DFT results

| Compound | System | Method | Remark | Relative energy with respect to AbA BaB stacking [meV per unit cell] | Interlayer gap Δz between the interfacial atomic planes [Å] |
|---|---|---|---|---|---|
| bilayer of WSSe (Se-W-S from the bottom) on MoSe2 midway between AbA BaB and AbA CbC stacking | site order bottom to top, uppercase = anion, coherently strained layers | optB86b-vdW | not checked against measurements; sensitive to the choice of valence shells | 25.59 | 3.357 |